First-principles data

## ZnO, N at an interstitial site, charge +1, spin 1, about Cs symmetry, nucleus: O with 4 Zn at 1.92 to 1.98 Å, 2.95 Å from the atom with the most spin, mean of 2 alike
HSE06 results
¹⁷O A-tensor eigenvalue of smallest magnitude: -2.77 MHz
oxygen-17 hyperfine interaction tensor eigenvalue with the middle absolute value: -2.87 MHz
¹⁷O A-tensor eigenvalue of largest magnitude: -9.32 MHz
core spin-polarisation contribution to A<sub>iso</sub>(¹⁷O): 1.60 MHz

## loss of NH<sub>2</sub> from gas-phase RuF(NH<sub>2</sub>)⁺ to form RuF⁺
ωB97M-V//ωB97X-D3(BJ) results
remark: not checked against measurements
dissociation energy D_0: 2.81 eV